Zr12MnNiTe4 [P-62m] by PET-OMat-S (machine-learned potential) => bulk modulus B0 105 GPa
Nb4V2C3N3 [C2/m] by PET-OMat-S (machine-learned potential) => bulk modulus B0 269 GPa
KGdOSe [R3m] by SevenNet-l3i5 (machine-learned potential) => bulk modulus B0 44 GPa
TiTaAl4 [Amm2] by PET-MAD-S 1.6 (machine-learned potential) => bulk modulus B0 115 GPa
Ag2AlGaSe4 [I-4] by DFT-LDA => bulk modulus B0 67 GPa
Al3GaSbAs3 [R3m] by MACE-MPA-0+D3(BJ) (machine-learned potential) => bulk modulus B0 75 GPa
TaNb2Ge6 [C222] by MACE-MPA-0 (machine-learned potential) => bulk modulus B0 183 GPa
TaAsP [C2/m] by MACE-MPA-0 (machine-learned potential) => bulk modulus B0 170 GPa
MgCdSn2O6 [R3] by DFT (PBEsol) => bulk modulus B0 145 GPa
Al5InAs5P [Cm] by PET-OMat-S (machine-learned potential) => bulk modulus B0 66 GPa
Ti2CO [R-3m] by DFT-LDA => bulk modulus B0 266 GPa
LiAg3Cl4 [C2/m] by PET-OMat-S+D3(BJ) (machine-learned potential) => bulk modulus B0 44 GPa
magnesium metasilicate [C2/m] by rigid-ion Morse (force field) => bulk modulus B0 145 GPa [observed: MgSiO3 (GdFeO3-type perovskite, Pnma): bulk modulus = 254 GPa (isothermal, from high-pressure compression)]
SrCdSnH2 [P3m1] by DFT (PBEsol) => bulk modulus B0 42 GPa
Be3Mg [P-6m2] by PET-OMAD-S (machine-learned potential) => bulk modulus B0 75 GPa
InGaAl2Se6 [R3] by DFT-LDA => bulk modulus B0 75 GPa
Sc2InGaO6 [R3] by SevenNet-l3i5 (machine-learned potential) => bulk modulus B0 168 GPa
Sr2CoNiO5 [P4/mmm] by SevenNet-0 (machine-learned potential) => bulk modulus B0 99 GPa
In4TeSe2S [Pm] by PET-OMat-S+D3(BJ) (machine-learned potential) => bulk modulus B0 26 GPa
PtNiGeSi [Pmc21] by DFT (PBEsol) => bulk modulus B0 172 GPa
BiRuO3 [R3c] by DFT (PBEsol) => bulk modulus B0 201 GPa
HgZnTe2 [P-4m2] by Stillinger-Weber (force field) => bulk modulus B0 47 GPa
Mg3H2Cl4 [I4/mmm] by DFT (PBEsol) => bulk modulus B0 26 GPa
2H-carborundum [P63mc] by DFT (PBEsol) => bulk modulus B0 222 GPa [observed: SiC (phase not stated): bulk modulus = 220 GPa (approximate)]
HfZrN2 [P4/mmm] by PET-OMat-S (machine-learned potential) => bulk modulus B0 247 GPa
ZnCdHg2S3Se [Pmm2] by DFT (PBE) => bulk modulus B0 52 GPa
TaNbC2 [P4/mmm] by r2SCAN+D3(BJ) => bulk modulus B0 333 GPa
Ni3Ga4 [C2/m] by SevenNet-0 (machine-learned potential) => bulk modulus B0 99 GPa
Sn2GeSi [C2/m] by PET-OMAD-S (machine-learned potential) => bulk modulus B0 53 GPa
HfTi7Si8 [Pm] by PET-MAD-S 1.6 (machine-learned potential) => bulk modulus B0 138 GPa
In2Al2P3As [Cmm2] by MACE-MPA-0 (machine-learned potential) => bulk modulus B0 80 GPa
TeMoO6 [P4/mmm] by PET-MAD-S 1.6 (machine-learned potential) => bulk modulus B0 211 GPa